rhombohedral Y2AsSb (R-3m) by DFT (PBEsol) → electronic density of states near the Fermi level (within about 0.4 eV) 0.172 states/eV per atom
hexagonal In-Sn compound In7Sn3 (P6_3mc), substitutional magnesium on the indium site (Mg_In) (6-fold site), on 1 of 28 sublattice sites by DFT (PBEsol) → electronic density of states near the Fermi level (within about 0.4 eV) 0.493 states/eV per atom
tetragonal V-In compound V2In (I4/mmm) by DFT (PBEsol) → electronic density of states near the Fermi level (within about 0.4 eV) 0.875 states/eV per atom, Hill-averaged shear modulus GH 90.76 GPa, E_VRH 225.9 GPa, stiffness matrix element C11 246.6 GPa, stiffness matrix element C12 120.1 GPa, stiffness matrix element C13 94.90 GPa
triclinic Ni-Al compound NiAl6 (P-1) by vdW-DF3-opt2 → electronic density of states near the Fermi level (within about 0.4 eV) 0.376 states/eV per atom
monoclinic Mg-Sc-Ag compound Mg2Sc3Ag3 (C2/m), neutral vacancy on the silver sublattice (V_Ag) (14-fold site), supercell size: 32 atoms by r2SCAN meta-GGA (remark: doubtful: the average over energy may be far from the value at the Fermi level itself, and can even change the other way) → electronic density of states near the Fermi level (within about 0.4 eV) 0.794 states/eV per atom
tetragonal Ba2Pd4AuGe3 (barium palladium gold germanide) (P-4m2), neutral vacancy on the germanium sublattice (V_Ge) (4-fold site), supercell size: 30 atoms by HSE06 hybrid DFT → electronic density of states near the Fermi level (within about 0.4 eV) 0.367 states/eV per atom
trigonal TaSnS3Se (P3m1), neutral vacancy on the sulfur sublattice (V_S) (site 2 of 3), supercell size: 24 atoms by HSE06+D3(BJ) (remark: doubtful) → electronic density of states near the Fermi level (within about 0.4 eV) 0.241 states/eV per atom
tetragonal W-Pt-Cu compound WPt6Cu (P4/mmm), substitutional cobalt on the platinum site (Co_Pt) (next to 4 Cu and 8 Pt), on 1 of 24 sublattice sites by DFT (PBEsol) → electronic density of states near the Fermi level (within about 0.4 eV) 0.739 states/eV per atom, electron spin polarization in an energy window around EF -13.39 %, net magnetic moment of the simulation cell (spin only) 2.432 μB, maximum local spin moment 1.869 μB
Cs2NbClI5 (I4mm), neutral I vacancy (site 2 of 2), 36-atom cell by HISS → electronic density of states near the Fermi level (within about 0.4 eV) 0.293 states/eV per atom
hexagonal NbRuGe (niobium ruthenium germanide) (P-6m2), neutral vacancy on the ruthenium sublattice (V_Ru), supercell size: 36 atoms by vdW-DF-cx → electronic density of states near the Fermi level (within about 0.4 eV) 0.604 states/eV per atom
Zr3ZnIn2 (P4/mmm), neutral O interstitial, 24-atom cell by r2SCAN meta-GGA → electronic density of states near the Fermi level (within about 0.4 eV) 0.607 states/eV per atom
L12 PtNi3, substitutional iron on the nickel site (Fe_Ni), on 1 of 24 sublattice sites by r2SCAN meta-GGA → electronic density of states near the Fermi level (within about 0.4 eV) 1.067 states/eV per atom, electron spin polarization in an energy window around EF -70.60 %, net magnetic moment of the simulation cell (spin only) 25.3 μB, maximum local spin moment 3.280 μB